Computed values

1. Fr2ZnSe2 in Ibam, #72, neutral point defect Fr_i, 30-atom cell: HSE06 calculated widest gap near the Fermi level 2.391 eV, calculated gap between filled and empty levels 0.000 eV
2. Ni2B2ClF9 in P1, #1, far pair: HSE06 (remark: not the ground state) calculated widest gap near the Fermi level 4.817 eV, calculated gap between filled and empty levels 4.817 eV, net spin moment of the cell 8 μB, largest spin moment on one atom 1.799 μB